Calculated properties

- SnGe2 (I41/amd), As substituting for Sn, 1 in 10: DFT (PBEsol) electronic density of states near the Fermi level (within about 0.4 eV) 0.164 states/eV per atom